Simulation summary

1. crystalline Cu on amorphous ZrO2 with 2 O/nm² between them: r2SCAN with HSE06 band edges (remark: a learned potential made the glass; doubtful) p-SBH 2.927 eV
2. orthorhombic lithium triborate (210) deposited on orthorhombic zinc germanium nitride (010): r2SCAN+rVV10 with HSE06 band edges E_v(LiB3O5) - E_v(ZnGeN2) -1.89 eV, E_c(LiB3O5) - E_c(ZnGeN2) 3.27 eV
3. Al0.875In0.125N/Ga0.75Al0.25N heterojunction grown on ZnO(0001): HSE06 with spin–orbit coupling (remark: this method failed a lab check: barrier for holes) E_v(Al0.875In0.125N) - E_v(Ga0.75Al0.25N) -0.303 eV
4. gold(001) coating on Al-terminated aluminum diboride (10−14): r2SCAN+rVV10 interfacial separation 0.64 angstrom
5. tetragonal zirconium dihydride (101) with a fcc gold(111) overlayer: r2SCAN+rVV10 separation work 2.33 J/m2, minimum atom–atom distance between film and substrate 2.44 angstrom, Φ(Au) − Φ(ZrH2) 1.40 eV
6. Fm-3m TiC(100) on I41/amd ZrSiO4(110): r2SCAN+rVV10 minimum atom–atom distance between film and substrate 2.15 angstrom, interfacial dipole energy -0.27 eV
7. amorphous Be0.7Y0.3O1.15/gallium nitride stack: r²SCAN (remark: a learned potential made the glass) density of the dielectric 3.701 g/cm³, relative permittivity of the insulating film at optical frequencies 3.163
8. amorphous Y0.9Si0.1O1.55/4H-SiC stack: dielectric-dependent PBE0 (remark: a learned potential made the glass) calculated energy gap of the insulator 6.024 eV
9. trigonal MgBe2N2(10-11) deposited on orthorhombic copper antimony disulfide (001): r2SCAN+rVV10 with HSE06 band edges E_v(MgBe2N2) - E_v(CuSbS2) 0.49 eV, E_c(MgBe2N2) - E_c(CuSbS2) 4.28 eV
10. amorphous Ti0.8B0.2O1.9/gallium nitride stack: dielectric-dependent PBE0 (remark: a learned potential made the glass) calculated energy gap of the insulator 5.226 eV
11. bilayer with PtSTe on top of MoSSe: r2SCAN+rVV10 with HSE06 band edges (remark: this method failed a lab check: barrier for holes) E_v(MoSSe) - E_v(PtSTe) -0.577 eV
12. tin(100) coating on magnesium aluminate (001): r2SCAN+rVV10 with HSE06 band edges n-SBH 3.40 eV
13. rock-salt indium monotelluride (110) on pyrochlore calcium pyroniobate (110): r2SCAN+rVV10 with HSE06 band edges (remark: this method failed a lab check: a barrier's change between two metals on one substrate) n-SBH 0.20 eV, p-SBH 2.73 eV
14. γ-AgI(110) deposited on chalcopyrite copper indium telluride (110): r2SCAN+rVV10 with dielectric-dependent hybrid r2SCAN band edges (remark: not checked against measurements) E_v(AgI) - E_v(CuInTe2) -1.33 eV, E_c(AgI) - E_c(CuInTe2) 0.85 eV
15. crystalline Pd3W on top of amorphous hafnium silicate, interfacial oxygen 4.5 nm⁻²: r²SCAN (remark: a learned potential made the glass) separated-electrode WF 5.814 eV, work of separation W_sep without relaxation 1.318 J/m2
16. cubic germanium telluride (110) with an orthorhombic dicalcium silicate (100) overlayer: r2SCAN+rVV10 separation work 0.69 J/m2, minimum atom–atom distance between film and substrate 1.96 angstrom, interfacial dipole energy -2.65 eV